Relaxed structures from a DFT study of SiH2I adsorbed on Si-terminated TaSi2(10-12) precovered with 3.9 N(CH3)2 per nm²

They can include metastable forms and reference structures, such as a clean host or a free molecule. Learned potentials proposed many of the starting structures, and made any amorphous part.

A slab (C12H38IN6Si61Ta27), relaxed in rev-vdW-DF2 with the first 45 atoms held:
145
Lattice="14.3049 0 0 -4.6427 10.6756 0 0 0 25" pbc="T T F"
Si 10.787 1.638 6
Si 6.519 2.264 6.038
Si -0.298 5.197 6
Si 9.74 5.822 6.038
Si 2.923 8.755 6
Si -1.344 9.381 6.038
Si 13.721 0.529 6.488
Si 2.636 4.087 6.488
Si 5.857 7.646 6.488
Ta 8.317 0.564 6.88
Si 4.068 1.101 6.86
Ta 11.538 4.123 6.88
Si 7.289 4.66 6.86
Ta 0.454 7.681 6.88
Si 10.509 8.218 6.86
Ta 0.257 3.004 7.31
Ta 3.478 6.563 7.31
Ta 6.698 10.121 7.31
Ta 1.67 0.107 7.74
Ta 4.891 3.665 7.74
Ta 8.112 7.224 7.74
Si 9.069 3.049 7.759
Si -2.015 6.607 7.759
Si 1.205 10.166 7.759
Si 12.182 1.921 8.132
Si 1.098 5.48 8.132
Si 4.319 9.038 8.132
Si 6.761 2.045 8.581
Si 2.493 2.671 8.62
Si 9.981 5.604 8.581
Si 5.714 6.229 8.62
Si -1.103 9.162 8.581
Si 8.935 9.788 8.62
Si 9.695 0.936 9.069
Si -1.389 4.494 9.069
Si 1.831 8.053 9.069
Si 0.042 1.508 9.442
Si 3.263 5.067 9.442
Si 6.483 8.625 9.442
Ta 4.291 0.971 9.461
Ta 7.512 4.53 9.461
Ta 10.733 8.088 9.461
Ta 10.536 3.411 9.891
Ta -0.548 6.97 9.891
Ta 2.672 10.528 9.891
Ta 11.95 0.525 10.307
Si 5.031 3.448 10.295
Ta 0.859 4.085 10.289
Si 8.254 7.015 10.303
Ta 4.084 7.645 10.296
Si -2.805 10.576 10.319
Si 8.182 2.312 10.703
Si 11.393 5.874 10.7
Si 0.313 9.414 10.704
Si 2.666 2.443 11.21
Si 12.778 3.072 11.168
Si 1.705 6.638 11.154
Si 9.13 9.578 11.191
Si 4.916 10.199 11.177
Si 5.887 6.061 11.316
Si -2.201 8.473 11.632
Si 5.702 1.369 11.696
Si 8.918 4.902 11.737
Ta 0.281 1.399 12.011
Ta 3.485 4.986 12.032
Ta 6.744 8.54 11.98
Si 2.535 9.01 12.138
Si 10.338 1.907 12.165
Si -0.661 5.416 12.207
Ta 6.516 3.802 12.337
Ta 9.762 7.374 12.325
Ta 3.308 0.234 12.5
Ta 7.943 0.841 12.847
Si 12.117 0.369 12.939
Si 1.125 3.83 12.908
Ta 11.176 4.372 12.877
Si 4.347 7.495 12.921
Ta 0.038 8.017 12.894
Si 4.13 2.744 13.107
Si -3.796 9.823 13.217
Si 7.413 6.303 13.281
Si -2.268 6.762 13.51
Si 0.989 10.354 13.501
Si 8.744 3.243 13.578
Si 12.981 2.676 13.778
Si 1.724 6.197 13.783
Si 5.189 9.816 13.842
H 3.289 0.251 14.391
Si -1.814 9.194 14.423
H 0.75 8.726 14.45
N 6.602 0.408 14.845
N 9.986 3.811 14.836
H 5.71 2.337 14.968
N 7.303 6.299 15.023
H 10.33 1.735 15.053
H 5.936 4.713 15.131
H 3.61 4.628 15.246
H 9.694 5.871 15.195
H 8.903 7.678 15.295
H 2.766 9.177 15.285
H 14.006 0.445 15.445
N -0.863 2.478 15.463
N 2.021 5.986 15.493
N 5.541 9.378 15.543
C 6.099 1.552 15.628
H 4.5 7.542 15.559
C 10.268 2.631 15.679
C 9.938 4.968 15.745
H -1.198 4.539 15.776
C 6.594 5.296 15.795
C 7.98 7.342 15.798
C 2.458 10.089 15.808
H 11.537 0.282 15.912
H 1.011 1.562 15.911
H 7.352 8.233 15.907
C -0.081 1.374 15.99
C 2.997 5.066 16.045
H 0.497 7.319 16.086
H 6.935 1.978 16.21
H 11.217 2.757 16.216
C -0.661 3.694 16.236
H 10.933 5.095 16.202
H 5.3 1.23 16.32
H 0.411 3.962 16.273
H 7.276 4.584 16.301
C 4.917 8.283 16.259
H 3.324 10.511 16.34
H 9.447 2.495 16.409
C 1.268 6.676 16.528
H 1.668 9.833 16.538
C 6.204 10.297 16.455
H 2.51 4.237 16.598
H 9.209 4.799 16.557
H 5.961 5.753 16.573
H 3.663 5.588 16.757
H 8.265 6.959 16.792
H 5.656 7.78 16.906
H 4.1 8.616 16.93
H 10.135 0.25 17.031
I -1.828 9.367 16.958
H -0.32 1.213 17.058
H 0.77 5.955 17.204
H 1.934 7.303 17.152
H 6.799 9.731 17.196
H -1.016 3.567 17.277

A slab (C12H38IN6Si61Ta27), relaxed in rev-vdW-DF2 with the first 45 atoms held:
145
Lattice="14.3049 0 0 -4.6427 10.6756 0 0 0 25" pbc="T T F"
Si 10.787 1.638 6
Si 6.519 2.264 6.038
Si -0.298 5.197 6
Si 9.74 5.822 6.038
Si 2.923 8.755 6
Si -1.344 9.381 6.038
Si 13.721 0.529 6.488
Si 2.636 4.087 6.488
Si 5.857 7.646 6.488
Ta 8.317 0.564 6.88
Si 4.068 1.101 6.86
Ta 11.538 4.123 6.88
Si 7.289 4.66 6.86
Ta 0.454 7.681 6.88
Si 10.509 8.218 6.86
Ta 0.257 3.004 7.31
Ta 3.478 6.563 7.31
Ta 6.698 10.121 7.31
Ta 1.67 0.107 7.74
Ta 4.891 3.665 7.74
Ta 8.112 7.224 7.74
Si 9.069 3.049 7.759
Si -2.015 6.607 7.759
Si 1.205 10.166 7.759
Si 12.182 1.921 8.132
Si 1.098 5.48 8.132
Si 4.319 9.038 8.132
Si 6.761 2.045 8.581
Si 2.493 2.671 8.62
Si 9.981 5.604 8.581
Si 5.714 6.229 8.62
Si -1.103 9.162 8.581
Si 8.935 9.788 8.62
Si 9.695 0.936 9.069
Si -1.389 4.494 9.069
Si 1.831 8.053 9.069
Si 0.042 1.508 9.442
Si 3.263 5.067 9.442
Si 6.483 8.625 9.442
Ta 4.291 0.971 9.461
Ta 7.512 4.53 9.461
Ta 10.733 8.088 9.461
Ta 10.536 3.411 9.891
Ta -0.548 6.97 9.891
Ta 2.672 10.528 9.891
Ta 11.954 0.529 10.288
Si 5.033 3.435 10.3
Ta 0.863 4.065 10.271
Si 8.249 6.997 10.286
Ta 4.087 7.642 10.281
Si -2.816 10.59 10.355
Si 8.169 2.32 10.702
Si 11.398 5.868 10.706
Si 0.315 9.428 10.718
Si 1.708 6.62 11.143
Si 2.699 2.441 11.224
Si 12.754 3.072 11.187
Si 5.901 6.022 11.224
Si 4.931 10.203 11.164
Si 9.108 9.608 11.294
Si 5.652 1.357 11.745
Si 8.866 4.909 11.739
Si -2.185 8.445 11.69
Ta 0.269 1.435 12.01
Ta 3.504 4.954 12.013
Ta 6.73 8.51 11.989
Si 10.36 1.916 12.181
Si -0.656 5.444 12.185
Si 2.537 9.03 12.178
Ta 9.723 7.331 12.313
Ta 6.491 3.803 12.377
Ta 3.268 0.204 12.545
Ta 7.948 0.835 12.838
Si 1.196 3.933 12.842
Ta 0.125 7.968 12.844
Si 12.197 0.441 12.93
Ta 11.151 4.417 12.886
Si 4.357 7.538 12.871
Si 4.068 2.69 13.219
Si 7.302 6.248 13.183
Si -3.821 9.91 13.331
Si 8.744 3.199 13.539
Si -2.308 6.795 13.524
Si 0.987 10.358 13.541
Si 2.102 6.497 13.806
Si 5.337 9.95 13.796
Si -0.968 3.372 13.907
Si -1.43 9.223 14.559
H -0.103 8.141 14.699
N 6.722 0.37 14.837
N 9.851 3.879 14.837
H -2.48 7.94 14.8
H 9.601 7.64 14.896
H 10.685 1.953 15.019
H 4.395 5.284 15.047
N 9.991 9.69 15.013
H 5.873 2.313 15.05
H 8.83 5.712 15.143
H 2.867 9.099 15.184
H 5.089 7.446 15.279
H 1.467 2.773 15.415
H 8.178 8.601 15.355
N 5.818 9.406 15.432
N 2.537 6.198 15.481
C 9.274 8.527 15.477
N -0.453 3.64 15.565
H 1.152 0.803 15.677
C 6.278 1.505 15.672
C 10.324 2.754 15.672
C 9.341 4.938 15.727
C 2.614 10.008 15.746
H 13.678 0.776 15.765
C 0.287 0.163 15.891
H 11.587 0.445 15.915
H -2.112 4.875 15.948
C 3.673 5.377 15.873
C 5.432 8.156 16.042
H 7.15 1.9 16.224
C 0.818 3.262 16.156
H 3.375 4.349 16.156
H 3.524 10.39 16.234
H 9.498 2.364 16.296
H 11.139 3.073 16.333
H 10.17 5.401 16.286
H 0.941 7.318 16.282
H 5.511 1.179 16.395
H 8.616 4.516 16.448
C 6.377 10.322 16.409
H 1.337 4.156 16.528
C -1.208 4.512 16.454
H 9.517 8.325 16.539
H 1.862 9.76 16.515
C 1.83 6.768 16.615
H 6.293 7.698 16.571
H -0.608 5.397 16.729
H 4.187 5.826 16.741
H 4.616 8.278 16.785
H -4.287 10.513 16.943
H 0.679 2.576 17.013
H 10.249 0.113 17.059
I -1.192 9.493 17.099
H 7.076 9.781 17.073
H 2.48 7.467 17.176
H 1.507 5.99 17.331
H -1.491 3.997 17.395

A slab (C12H36N6Si60Ta27), relaxed in rev-vdW-DF2 with the first 45 atoms held:
141
Lattice="14.3049 0 0 -4.6427 10.6756 0 0 0 25" pbc="T T F"
Si 10.787 1.638 6
Si 6.519 2.264 6.038
Si -0.298 5.197 6
Si 9.74 5.822 6.038
Si 2.923 8.755 6
Si -1.344 9.381 6.038
Si 13.721 0.529 6.488
Si 2.636 4.087 6.488
Si 5.857 7.646 6.488
Ta 8.317 0.564 6.88
Si 4.068 1.101 6.86
Ta 11.538 4.123 6.88
Si 7.289 4.66 6.86
Ta 0.454 7.681 6.88
Si 10.509 8.218 6.86
Ta 0.257 3.004 7.31
Ta 3.478 6.563 7.31
Ta 6.698 10.121 7.31
Ta 1.67 0.107 7.74
Ta 4.891 3.665 7.74
Ta 8.112 7.224 7.74
Si 9.069 3.049 7.759
Si -2.015 6.607 7.759
Si 1.205 10.166 7.759
Si 12.182 1.921 8.132
Si 1.098 5.48 8.132
Si 4.319 9.038 8.132
Si 6.761 2.045 8.581
Si 2.493 2.671 8.62
Si 9.981 5.604 8.581
Si 5.714 6.229 8.62
Si -1.103 9.162 8.581
Si 8.935 9.788 8.62
Si 9.695 0.936 9.069
Si -1.389 4.494 9.069
Si 1.831 8.053 9.069
Si 0.042 1.508 9.442
Si 3.263 5.067 9.442
Si 6.483 8.625 9.442
Ta 4.291 0.971 9.461
Ta 7.512 4.53 9.461
Ta 10.733 8.088 9.461
Ta 10.536 3.411 9.891
Ta -0.548 6.97 9.891
Ta 2.672 10.528 9.891
Ta 11.959 0.526 10.305
Si 5.042 3.44 10.303
Ta 0.86 4.081 10.288
Si 8.264 7.005 10.294
Ta 4.086 7.641 10.289
Si -2.817 10.57 10.312
Si 8.175 2.31 10.711
Si 11.403 5.876 10.691
Si 0.322 9.429 10.696
Si 2.689 2.478 11.223
Si 12.772 3.083 11.157
Si 5.903 6.034 11.229
Si 1.693 6.635 11.168
Si 4.924 10.199 11.182
Si 9.116 9.609 11.374
Si 5.683 1.365 11.743
Si 8.873 4.915 11.727
Si -2.214 8.464 11.751
Ta 0.297 1.437 12.005
Ta 3.504 4.981 12.019
Ta 6.739 8.517 12
Si 10.349 1.914 12.189
Si -0.729 5.443 12.197
Si 2.496 9.027 12.191
Ta 9.76 7.323 12.323
Ta 3.326 0.256 12.354
Ta 6.502 3.817 12.37
Ta 11.145 4.426 12.838
Ta 0.056 7.966 12.793
Si 12.181 0.405 12.94
Ta 7.948 0.829 12.863
Si 1.133 3.924 12.902
Si 4.315 7.493 12.894
Si 4.079 2.688 13.19
Si 7.306 6.251 13.19
Si -3.598 9.858 13.294
Si 8.741 3.226 13.553
Si -2.2 6.814 13.629
Si 0.908 10.318 13.57
Si -1.241 2.874 13.762
Si 1.863 6.345 13.822
Si 5.182 9.782 13.797
N 6.682 0.367 14.835
N 9.855 3.938 14.828
H 5.855 2.321 15.036
H 9.083 5.906 15.027
N -3.664 9.599 15.026
H 8.866 8.456 15.075
H 10.543 1.966 15.168
H 3.875 4.82 15.235
H 2.776 9.078 15.215
H 5.051 7.299 15.332
H 2.654 0.153 15.375
N 5.747 9.286 15.412
H -0.009 0.898 15.512
N -0.868 2.812 15.475
N 2.23 6.106 15.518
H 11.602 0.307 15.74
C 6.235 1.504 15.662
C 10.258 2.85 15.746
H -1.52 4.808 15.733
C 9.433 5.08 15.656
C 9.714 8.729 15.725
C 2.536 10.001 15.761
C -2.555 10.019 15.865
C 0.05 1.853 16.048
H 1.104 2.209 15.994
C 3.217 5.178 16.039
H 0.713 7.434 16.117
H 10.208 7.802 16.074
C 5.416 8.038 16.063
H -1.85 9.184 16.053
H 7.093 1.886 16.241
C -0.838 4.076 16.194
H 0.179 4.512 16.173
H 10.294 5.433 16.247
H 8.618 4.787 16.344
C 6.382 10.234 16.306
H 3.443 10.363 16.27
H 5.44 1.189 16.365
H 9.413 2.584 16.41
H 11.112 3.162 16.361
H 2.738 4.295 16.509
H 1.764 9.772 16.517
C 1.496 6.799 16.562
H 6.309 7.611 16.562
H 9.311 9.248 16.616
H 3.844 5.667 16.809
H 4.628 8.158 16.837
H -2.931 10.385 16.84
H 10.303 0.098 16.957
H 7.087 9.705 16.971
H -0.19 1.681 17.115
H 2.172 7.434 17.166
H -1.127 3.931 17.253
H 1.01 6.087 17.256
